DFT results

r2SCAN gives lattice diffusion of Si in fcc Cu (remark: this method missed its lab check) an activation enthalpy of diffusion, including any defect formation enthalpy of 1.82 eV.
r2SCAN gives Mo self-diffusion along the Σ3 (112)[1-10] symmetric tilt grain boundary in bcc Mo (remark: this method missed its lab check) a diffusion activation energy along [1-10], including any defect formation of 4.06 eV and a diffusion activation energy along [11-1], including any defect formation of 3.82 eV.
RPBE gives C diffusion in bulk hcp Ru (remark: the same calculation in r2SCAN missed its lab check) an activation enthalpy of diffusion, including any defect formation enthalpy of 1.39 eV.